{"formula": "monoclinic ZrO2(-111), starting from the bare surface, with 2 F put in place of O at 0.8 per nm²", "case": "recoil ejection of ZrF from the surface, kick along the outward normal to the group ZrF as a whole with ligands that it shared with its neighbours, which has 5 Zr-O, 1 Zr-F and 1 F-Zr bonds to the surface and whose Zr lies 1.15 Å below the highest atom, 1.33 nm² cell at 0 K", "xc": "r2SCAN molecular dynamics", "remark": "not checked against measurements; may be off, as the trajectory didn't conserve energy well", "est. post-escape outward K.E. of ZrF2O (recoil energy 21.11 eV) [eV]": 0.33}